compound	case	functional	remark	band shift due to the defect at cation plane 7, relative to EF [eV]	band shift due to the defect at cation plane 8, relative to EF [eV]
wurtzite Al0.67Sc0.33N(0001) film sandwiched between two Pt(111) electrodes under short-circuit boundary conditions	8 cation planes thick, ordered alloy with zigzag chains of the rarer cation, fcc Pt strained to fit the film, abrupt single-domain model, polarized from bottom to top, with one added N atom in the layer of cation plane 5 from the bottom, one per 55 Å², neutral cell, planes counted from the interface that the polarization points away from	r2SCAN+rVV10	not checked against measurements	0.15	0.07